formula, symmetry, case, functional, remark, result
TiSi2, Fddd, "Al_Ti, rich limits from the elemental reference phases or the onset of spontaneous vacancy formation, neglecting secondary compound phases", optB86b-vdW on r²SCAN geometries, not checked against measurements, "solution energy (Ti-rich, Al from bulk Al) 3.01 eV; solution energy (Si-rich, Al from bulk Al) 1.36 eV"
WN, Pm-3m, "Al_W, rich limits from the elemental reference phases or the onset of spontaneous vacancy formation, neglecting secondary compound phases", RPBE on r²SCAN geometries, not checked against measurements, "solution energy (W-rich, Al from bulk Al) 0.68 eV; solution energy (N-rich, Al from bulk Al) 0.21 eV"
OsAl, Pm-3m, "F at a vacancy trap on the Al sublattice, F–Al coordination number 2, V_Al rearranged to V_Os + Os_Al, vacancy E_f included, reference states: F2(g) and elemental Al", DFT (r2SCAN), not checked against measurements, solution energy (without zero-point energy) 1.07 eV; solution energy (with zero-point energy) 1.07 eV
Ti2N, P42/mnm, "F_i, lowest-energy site, F coordinated by 6 Ti and 2 N, relative to gas-phase F2", DFT (r2SCAN), not checked against measurements, solution energy (without zero-point energy) -2.86 eV; solution energy (with zero-point energy) -2.84 eV